First-principles data

Crystal, Case, Theory, Remark, Result
wurtzite GaN co-doped with Zn (25% of cation sites) and Mo (8.33% of cation sites), "fully relaxed, one Ga32Zn12Mo4N48 SQS, lowest unconstrained polarization switching pathway found for 48 f.u.", r2SCAN+rVV10, "an electronic state is unsure; a structure has almost no gap, so the k-mesh may be too coarse", computed bandgap (at the transition state) 0.14 eV
a 6-layer stack of WSe2 in AbA CaC AbA BcB CaC AbA stacking, "sites lettered from the bottom, anions in capitals", rev-vdW-DF2, not checked against measurements, computed bandgap 0.98 eV
tetragonal (P42/nmc) Hf0.25Zr0.75O2:La with La at a cation-site fraction of 6.25% and compensating V_O at an O-site fraction of 1.56%, "zero external stress, random alloy modelled by one Zr23Hf7La2O63 SQS", PBEsol, not checked against measurements, computed bandgap (counting any defect levels) 3.97 eV
perovskite CaTiO3 with 1 Bi for Ca and 1 K for Ca in 8 formula units, "lowest arrangement found, stress-free, space group Pmm2", DD-PBE0 on r2SCAN+rVV10 geometries, not checked against measurements; functionals give different space groups, computed bandgap 3.71 eV